RPBE run on MgZr₂N₃ (magnesium zirconium nitride) (Pnma), (010) surface finished: adsorption energy of CO calculated with the RPBE functional = -0.43 eV
RPBE run on Hf₄AlSi (hafnium aluminum silicide) (I422) (remark: −2.64 eV and −2.60 eV on other faces) finished: adsorption energy of CO calculated with the RPBE functional = -2.892 eV